Calculated properties

melt-quenched amorphous InGaZnO₄ (quench rate 270 K/ps), O atom (bonded to 3 In and 1 Zn; 3.52 Å from the defect) at an O vacancy (charge +2; the missing O was bonded to 2 In and 1 Ga; nearest metals Ga at 2.1 Å, In at 2.4 Å, In at 2.8 Å, Ga at 3.5 Å and In at 3.8 Å) by LAK on r2SCAN geometries (remark: such values missed their lab check; a learned potential made the glass; includes a lasting rearrangement of the glass) → ¹⁷O quadrupole coupling constant (C_Q) -2.70 MHz
In-Ga-Zn oxide (amorphous, 10:1:1 metal atomic ratio), O atom (bonded to 3 In and 1 Ga at 1.95 to 2.64 Å), pristine, quenched model 3 by HSE06 on r2SCAN geometries (remark: such values missed their lab check; a learned potential made the glass) → ¹⁷O quadrupole coupling constant (C_Q) 3.70 MHz
amorphous In-Ga-Zn oxide (In:Ga:Zn = 4:2:3), O atom (bonded to 1 Ga and 2 Zn; 3.98 Å from the defect) at interstitial H (charge -1; as a hydroxyl; nearest metals Zn at 2.5 Å, Zn at 2.5 Å, In at 2.6 Å, In at 2.9 Å and In at 3.0 Å) by DFT-r2SCAN (remark: such values missed their lab check; a learned potential made the glass; it may ionize in a larger cell; metals trap two of the electrons, and in HSE06 such forms are almost never as stable as charge +1) → ¹⁷O quadrupole coupling constant (C_Q) 4.89 MHz, η_Q 0.73
amorphous In-Ga-O with In:Ga = 1:5, O atom (bonded to 3 Ga; 2.53 Å from the defect) at an O vacancy holding two H (charge 0; as two H on metals; the missing O was bonded to 3 Ga; nearest metals Ga at 2.0 Å, Ga at 2.0 Å, Ga at 2.5 Å, Ga at 3.2 Å and Ga at 3.6 Å) by HSE06 on r2SCAN geometries (remark: such values missed their lab check; a learned potential made the glass) → ¹⁷O quadrupole coupling constant (C_Q) 5.55 MHz